First-principles data

* Tl2PbUBr8 (P-1, No. 2): r²SCAN+U electron band mass 50.00 m_e
* C17H18O (P-1): r²SCAN+rVV10 electron band mass 6.70 m_e
* KZnSF (P6_3mc, No. 186): DFT-r2SCAN electron band mass 0.30 m_e
* TlHCl4 (C2/c): r²SCAN+rVV10 electron band mass 0.91 m_e
* RbMgVI6 (C2, No. 5): r²SCAN+U+rVV10 electron band mass 6.60 m_e
* K2Tl3InCl6 (C2/m, No. 12): r²SCAN+rVV10 electron band mass 0.46 m_e
* MnTi(BO3)2 (R-3, No. 148): r²SCAN+U electron band mass 14.00 m_e
* gunningite (ZnSO4·H2O): DFT-r2SCAN electron band mass 0.51 m_e